First-principles data

Ni2Ba7O9 (Fm-3m, cubic) was studied in r2SCAN+U, where its max. atomic moment equals 1.69 μB, its saturation magnetic polarisation J_s equals 0.00 T and its min(E_non-FM) − E_FM equals -20 meV per magnetic atom.